When an O atom (bonded to 2 In and 1 Ga at 1.85 to 2.07 Å) in amorphous oxide with a metal composition of In:Ga:Zn = 2:1:2 (quenched, defect-free, sample ID 6) is calculated with r2SCAN meta-GGA (remark: such values missed their lab check; a learned potential made the glass), the quadrupole coupling C_Q of ¹⁷O is 4.79 MHz and the field-gradient asymmetry η is 0.38.